crystal; space group; case; functional; remark; result
SrF₄; C2/m, monoclinic; conduction-band electrons; r²SCAN + SOC; The electrons are so heavy that they may hop rather than move in bands, which the calculation assumes; "Seebeck coefficient S at T = 900 K and doping concentration 1e+18 cm⁻³ -895 μV/K; Seebeck coefficient S at T = 900 K and doping concentration 1e+19 cm⁻³ -696 μV/K; Seebeck coefficient S at T = 900 K and doping concentration 1e+20 cm⁻³ -498 μV/K; Seebeck coefficient S at T = 900 K and doping concentration 1e+21 cm⁻³ -297 μV/K"
silver indium diselenide; Pna2₁, orthorhombic; conduction-band electrons; HSE06 + SOC; -; "Seebeck coefficient S at T = 900 K and doping concentration 1e+18 cm⁻³ -355 μV/K; Seebeck coefficient S at T = 900 K and doping concentration 1e+19 cm⁻³ -174 μV/K; Seebeck coefficient S at T = 900 K and doping concentration 1e+20 cm⁻³ -61 μV/K"
Sr₂Zn₃O₅; Immm, orthorhombic; conduction-band electrons; HSE06 + SOC; -; "Seebeck coefficient S at T = 900 K and doping concentration 1e+18 cm⁻³ -502 μV/K; Seebeck coefficient S at T = 900 K and doping concentration 1e+19 cm⁻³ -307 μV/K; Seebeck coefficient S at T = 900 K and doping concentration 1e+20 cm⁻³ -134 μV/K"
wurtzite copper iodide; -; conduction-band electrons; r²SCAN + SOC; -; "Seebeck coefficient S at T = 900 K and doping concentration 1e+18 cm⁻³ -424 μV/K; Seebeck coefficient S at T = 900 K and doping concentration 1e+19 cm⁻³ -233 μV/K; Seebeck coefficient S at T = 900 K and doping concentration 1e+20 cm⁻³ -88 μV/K"